{"compound": "H-terminated Si(100)-(2×1) (one H per dimer atom)", "system": "band of the antisymmetric N-C stretch of CH3 bonded to N (2 modes per cell) at the reacting site after the step Si-H* + HfCp(NMe2)3 → Si-Hf(C5H5)(NMe2)2* + HNMe2, 1.2 nm² cell", "method": "r2SCAN+rVV10", "remark": "not checked against measurements; the product may have lower forms", "infrared intensity per cell for polarization perpendicular to the surface [km/mol]": 15}
{"compound": "the aqueous cleavage of the Si-O bond of SiF3-OSiH3 (a cluster model of SiO2) by HF2⁻", "system": "1 further explicit water, etchant at 1 mol/L, associative path", "method": "ωB97M-V/SMD//B3LYP-D4", "remark": "this method missed its lab check; with so few waters the separated reactants lie too high, so the etchant seems too reactive", "relative free energy ΔG of the adduct IM1 at 25 °C (separated reactants taken as zero) [kJ/mol]": -23.9, "relative free energy of TS2 at 25 °C (Si-O bond formation, separated reactants taken as zero) [kJ/mol]": -4.0, "second-intermediate free energy referenced to the free reactants (adduct, 25 °C) [kJ/mol]": -15.1, "ΔG‡(TS3) relative to separated reactants (Si–O scission + 2 H transfers, 25 °C) [kJ/mol]": 3.9, "G_rel of the product complex (25 °C, reference: infinitely separated reactants) [kJ/mol]": -38.1}
{"compound": "4H-SiC", "space_group": "P63mc", "system": "defect pair of a vanadium substitutional on silicon and a vacancy on the carbon sublattice, on the hexagonal site of C and the hexagonal site of Si, net spin 1 μB at charge 0 and 0 μB at charge -1", "method": "HISS", "remark": "the spin is unsure", "generalized coordinate change ΔQ, charge states 0/-1 [amu^½ Å]": 1.65, "largest single-atom relaxation between charge states 0 and -1 [Å]": 0.14}
{"compound": "bare β-Si3N4 (0001) surface", "system": "surface Si atom (bonded to 3 N, and to F of the adsorbate; 0.2 Å below the adsorbate-free surface's top heavy atom; one of 2 alike) beside reacted F2 (split into 2 × F (on Si)), coverage 0.67 per nm²", "method": "PBEsol ΔSCF on r2SCAN+rVV10 geometries", "remark": "its lab check passed, but had no case like this; the surface is metastable, as it has a lower form; other products may be lower", "Si 2p3/2 core ionization energy (relative to the vacuum level of the surface with no adsorbate, calibrated using one experimental peak) [eV]": 106.57, "binding energy offset of the silicon 2p3/2 photoemission peak from the substrate's own peak [eV]": -0.15}
{"compound": "the aqueous cleavage of the In-As bond of InCl2(H2O)-AsH2 (a cluster model of InAs) by H3PO4", "system": "3 further explicit waters, etchant at 1 mol/L, a path on which the metal first binds the new group", "method": "B3LYP-D4/C-PCM", "remark": "this method missed its lab check; the metal has fewer neighbors than in many solids, so may react far more easily than its film; the metal may hold too few waters; ωB97M-V's barriers on metals are below measured ones", "Gibbs free energy at 25 °C of the upper point relative to the lower point (points taken from the ωB97M-V barrier) [kJ/mol]": 78.4}
{"compound": "AlSb", "system": "Rh(Al), in the growth that favours it most, with chemical potentials relative to the elements of -1.83 eV for Rh and -0.48 eV for Al", "method": "r2SCAN+rVV10 with HSE06 band edges", "remark": "not checked against measurements", "formation energy (EF = Eg/2) [eV]": 3.35}
{"compound": "CdTe", "system": "B(Cd)", "method": "HSE06 hybrid DFT", "remark": "this method missed its lab check", "highest thermodynamically stable charge state [e]": 1, "q_min (lowest stable charge state) [e]": 0.00}
{"compound": "HfZrO4", "space_group": "Pc", "system": "W(Hf), polar orthorhombic phase, Hf and Zr in alternate (001) planes, charge 0, spin 1, about C1 symmetry, nucleus: O with 1 Hf at 2.05 Å, 1 W at 2.12 Å and 1 Zr at 2.13 Å, 2.12 Å from the atom with the most spin", "method": "r2SCAN on HSE06 geometries", "¹⁷O CQ [MHz]": 2.28, "local spin population from Voronoi analysis [electrons]": 0.059}
{"compound": "amorphous In-Zn oxide (In:Zn = 1:2)", "system": "H that isn't a hydroxyl's at an O vacancy holding one H (charge 0; with one electron trapped on metals)", "method": "HSE06 on r2SCAN geometries", "remark": "not checked against measurements; a learned potential made the glass; such forms are almost never the stable ones; most sites may ionize in a larger cell", "⟨a_iso(¹H)⟩ over 9 sites [MHz]": 26, "¹H hyperfine Fermi contact term (minimum over 9 sites) [MHz]": 7.0, "maximum isotropic ¹H hyperfine coupling constant over 9 sites [MHz]": 101, "SD (1σ) of ¹H a_iso over 9 sites [MHz]": 29}
{"compound": "one CH4 molecule on free-standing graphene with a six-atom pore (one ring)", "method": "RPBE-D3(0) on r2SCAN+rVV10 geometries", "remark": "r2SCAN+rVV10 missed its lab check on the few such cases measured; the molecule can also react with the sheet", "Ead at the equilibrium physisorption distance (negative means bound) [eV]": -0.131}
{"compound": "ferroelectric orthorhombic HfO2", "system": "(La(Hf) + H(i)) complex, charge 0, C1 symmetry, local vibrational mode: the 2nd highest of 2, a bend or wag of H across its bond to O", "method": "r2SCAN meta-GGA", "fractional contribution of the defect's hydrogen atom to the kinetic energy of the mode": 0.92, "fractional contribution to the kinetic energy of the mode from one oxygen atom located 0.97 Å from the defect hydrogen": 0.04}
{"compound": "(101)-oriented α-cristobalite SiO2 with 4.9 single surface silanol groups per square nanometer", "system": "etch step (*NH)SiF(CH3)2 + H2O(g) → *NH2 + SiF(CH3)2(OH)(g) (H2O breaking the last Si-N back bond), 1.63 nm² cell", "method": "RPBE//r2SCAN+rVV10", "remark": "not checked against measurements", "ΔE_ads prior to reaction (< 0 when bound) [eV]": -0.20, "net energy change from isolated reactants to isolated products [eV]": -0.43, "reaction energy before product desorption (relative to isolated reactants) [eV]": -0.44, "desorption energy E_des of the volatile product [eV]": 0.01}
{"compound": "InGaZnO4 (amorphous)", "system": "metal with a share of the trapped electrons at interstitial H (charge -1; with two electrons trapped on metals)", "method": "HSE06 ΔSCF on r2SCAN geometries", "remark": "not checked against measurements; a learned potential made the glass; some sites may ionize in a larger cell; some sites aren't minima in HSE06; most sites include a lasting rearrangement of the glass; most sites are probably less stable than at charge +1", "intersite spread in the chemical shift of the In 3d photoelectron binding energy (1σ, restricted to the 68 sites where that atom is In) [eV]": 0.32, "intersite spread in the chemical shift of the Zn 2p photoelectron binding energy (1σ, restricted to the 24 sites where that atom is Zn) [eV]": 0.38}
{"compound": "clean GaN(10-10)", "system": "C atom (in C8H13Pt; bonded to 3 H and Pt; one of 2 alike) of reacted Pt(MeCp)Me3 (split into C8H13Pt (on Ga and N) and CH3 (on Ga)), coverage 1.01 per nm²", "method": "HSE06 ΔSCF on r2SCAN+rVV10 geometries", "remark": "not checked against measurements; other products may be lower", "core-level C 1s binding-energy shift (relative to C bonded to 3 H and Pt in gaseous Pt(MeCp)Me3) [eV]": -0.42}
{"compound": "gaseous Sc(CH3NC(CH2)NCH3)Cp2", "method": "ωB97M-V//ωB97X-D3(BJ)", "lowest-energy spin multiplicity": 2}
{"compound": "B at an W site in a-Ta40W35Si25", "system": "mean over sites", "method": "RPBE on r2SCAN geometries", "remark": "not checked against measurements; a learned potential made the glass; some hops don't start from their lowest state; only 2 sites gave a value; sites were chosen for an easy hop of the host's atom", "activation barrier for a jump into an adjacent vacant W site [eV]": 0.96}